Calculated properties

hybrid DFT (HSE06) predicts that a pair made of a N interstitial and a N interstitial (Nᵢ–Nᵢ) in monoclinic HfO₂ (space group P2₁/c, No. 14) (charge +1, spin 1/2, about C1 symmetry, nucleus: Hf with 7 O at 2.05 to 2.36 Å and 1 N at 2.31 Å, 3.35 Å from the atom with the most spin) (remark: this charge is never the stable one; the isotropic part lacks core polarization) has an isotropic component of the ¹⁷⁷Hf hyperfine tensor of 11.9 MHz and a ¹⁷⁷Hf dipolar HFC A_dip (A∥ = A_iso + 2A_dip) of 1.23 MHz.